DFT results

According to SevenNet-0 (machine-learned potential), Si3CO8 (space group #5) has a bulk modulus B of 57 GPa.

At the DFT (PBEsol) level, ScAsTe (space group #129) shows a bulk modulus B of 80 GPa.

According to SevenNet-l3i5 (machine-learned potential), Hf2Pt2ZnHg (space group #12) has a bulk modulus B of 146 GPa.

At the DFT (PBEsol) level, Ti2SSeTe2 (space group Imm2) shows a bulk modulus B of 42 GPa.

According to SevenNet-l3i5 (machine-learned potential), AgCuCdSiTe4 (space group I-4) has a bulk modulus B of 40 GPa.

According to PET-OMAD-S (machine-learned potential), InAl3SbAs3 (space group #156) has a bulk modulus B of 59 GPa.

According to HSE06 hybrid DFT, SrIn4AgPd2 (space group Immm) has a bulk modulus B of 65 GPa.

At the DFT (PBEsol) level, LiNbPtHg (space group #216) shows a bulk modulus B of 163 GPa.

According to HSE06 hybrid DFT, Mn2OsSn (space group #216) has a bulk modulus B of 147 GPa.

According to MACE-MPA-0 (machine-learned potential), SrCoSi (space group #129) has a bulk modulus B of 43 GPa.

At the MACE-MPA-0 (machine-learned potential) level, Ti3Fe3Ir3In2Ga (space group Imm2) shows a bulk modulus B of 162 GPa.

At the Stillinger-Weber (force field) level, Cd2HgZn3S6 (space group #156) shows a bulk modulus B of 82 GPa.

At the PET-OMAD-S (machine-learned potential) level, PtSi2 (space group #225) shows a bulk modulus B of 150 GPa.

At the DFT (PBEsol) level, Pb2ZnSnTe4 (space group #166) shows a bulk modulus B of 49 GPa.

According to MACE-MPA-0 (machine-learned potential), Hf3ZrNb2N6 (space group #187) has a bulk modulus B of 298 GPa.

According to DFT (PBEsol), Cu3VSe3Te (space group R3m) has a bulk modulus B of 41 GPa.

According to PET-OMAD-S (machine-learned potential), Ti2MoGa (space group Fm-3m) has a bulk modulus B of 155 GPa.

At the DFT (PBEsol) level, NbRhPb (space group #216) shows a bulk modulus B of 160 GPa.

At the DFT (PBEsol) level, MgCd3STe3 (space group #6) shows a bulk modulus B of 43 GPa.

At the PET-MAD-S 1.6 (machine-learned potential) level, V2WSi6 (space group #21) shows a bulk modulus B of 185 GPa.

According to DFT (PBEsol), Sc4PtIr3 (space group I4/mmm) has a bulk modulus B of 174 GPa.

At the PET-OMat-S (machine-learned potential) level, Y2Ga2AlN5 (space group #160) shows a bulk modulus B of 128 GPa.

At the PET-MAD-S 1.6 (machine-learned potential) level, Ta4WMo (space group P4/mmm) shows a bulk modulus B of 165 GPa.

According to PET-OMat-S (machine-learned potential), Ba4N2HBr (space group #166) has a bulk modulus B of 33 GPa.

At the DFT (PBEsol) level, Ag4Cu4BiSb3 (space group #215) shows a bulk modulus B of 92 GPa.

At the PET-OMat-S+D3(BJ) (machine-learned potential) level, SnSi7C8 (space group #160) shows a bulk modulus B of 201 GPa.

According to SevenNet-l3i5 (machine-learned potential), LiAgCu (space group #156) has a bulk modulus B of 71 GPa.

At the r2SCAN meta-GGA level, magnesium germanium nitride (space group #166) shows a bulk modulus B of 212 GPa.

At the DFT (PBEsol) level, Sc3RuLiAg (space group I4/mmm) shows a bulk modulus B of 79 GPa.

According to DFT (PBEsol), Mg6AgGa (space group #139) has a bulk modulus B of 45 GPa.

At the GFN1-xTB (tight binding) level, Al4BAs5 (space group #160) shows a bulk modulus B of 79 GPa.

According to DFT (PBEsol), ZrVC (space group C2/m) has a bulk modulus B of 164 GPa.